Computed values

LaB5P [P4mm, no. 99] was studied in GGA-PBE, where its heat of formation equals -0.17 eV per atom.

PdPt3Si4 [Amm2, no. 38] was studied in GGA-PBEsol, where its heat of formation equals -0.66 eV per atom.

Within rev-vdW-DF2, NbNi4Sn [F-43m, no. 216] (remark: doubtful: it includes the strain energy of another functional's geometry) is found to have a heat of formation of -0.18 eV per atom.

Within PBE+D3(BJ), VPtSe4 [P2/m, no. 10] is found to have a heat of formation of -0.43 eV per atom.

A nanosheet of CdGeSe2 was studied in GGA-PBEsol, where its heat of formation equals -0.13 eV per atom.

6H-SiC (input structure: variant 2 in space group P63mc) was studied in PBE+D3(BJ) (remark: doubtful: it includes the strain energy of another functional's geometry), where its heat of formation equals -0.29 eV per atom. In experiments on SiC (P63mc), the formation enthalpy is -65.2 kJ/mol, or -0.338 eV/atom (6H, 298 K).

Within LDA, SnBiSbSe4 [R3m, no. 160] is found to have a heat of formation of -0.36 eV per atom.

Within PET-OMat-S (machine-learned potential), CoSn [Pm-3m, no. 221] is found to have a heat of formation of 0.14 eV per atom. In the lab, CoSn (P6/mmm) shows a formation enthalpy of -7 kcal/mol (298 K).